## VPt7 (I4/mmm), (100) surface, 3.9 Å film
LDA results
density of states N(E) averaged over approximately EF ± 0.2 eV: 1.197 states/eV per atom
maximum local spin moment: 0.001 μ_B

## Sc3Zr2Co2, slab model of the (001) surface, with a thickness of about 15 Å, orientation given in the ordered crystal's own axes
PBEsol results
density of states N(E) averaged over approximately EF ± 0.2 eV: 1.321 states/eV per atom

## Mg5Zn4Al4(101) (I4/m, no. 87), 11.3 Å thick film
PBEsol+D3(BJ) results
density of states N(E) averaged over approximately EF ± 0.2 eV: 0.357 states/eV per atom

## Zr2InAl (I-4m2), (100) surface, 8.3 Å film
LDA results
density of states N(E) averaged over approximately EF ± 0.2 eV: 0.833 states/eV per atom

## Hf3RhCu2, (110) film, about 9 Å thick ({110} on the underlying cubic axes)
LDA (VWN) results
density of states N(E) averaged over approximately EF ± 0.2 eV: 0.895 states/eV per atom

## MnFeAl2, slab model of the (110) surface, thickness t ≈ 8 Å
r²SCAN results
density of states N(E) averaged over approximately EF ± 0.2 eV: 0.514 states/eV per atom
spin polarization near the Fermi level: -27.85 %
maximum local spin moment: 3.423 μ_B

## NbRu3Ge2(101) (P4/mmm, no. 123), 11.4 Å thick film
optB88-vdW results
density of states N(E) averaged over approximately EF ± 0.2 eV: 0.613 states/eV per atom

## Fe2Pt2Ni3 (I4/mmm)
PBEsol results
density of states N(E) averaged over approximately EF ± 0.2 eV: 1.234 states/eV per atom
spin polarization near the Fermi level: -61.73 %
G_Hill: 80.25 GPa
VRH-averaged elastic modulus E: 215.6 GPa
elastic stiffness coefficient c11: 390.3 GPa
elastic stiffness coefficient c12: 121.0 GPa

## Mg2AuAg, (110) film, about 9 Å thick, with Cd for the outermost Ag
PBEsol results
remark: doubtful
density of states N(E) averaged over approximately EF ± 0.2 eV: 0.315 states/eV per atom

## HfGeTe, slab model of the (100) surface, t ≈ 10 Å, outermost Ge atoms replaced with Sn
HSE06 results
remark: doubtful
density of states N(E) averaged over approximately EF ± 0.2 eV: 0.183 states/eV per atom

## Fe2Co3, slab model of the (0001) surface, slab thickness ca. 8 Å, Miller indices {111} in the underlying cubic lattice, Pd substitution at the outermost Co positions
r²SCAN results
density of states N(E) averaged over approximately EF ± 0.2 eV: 0.635 states/eV per atom
spin polarization near the Fermi level: -38.03 %
maximum local spin moment: 3.129 μ_B

## Y3Bi2S(11-20) (P-3m1, no. 164), 8.4 Å thick film
vdW-DF2 results
density of states N(E) averaged over approximately EF ± 0.2 eV: 0.394 states/eV per atom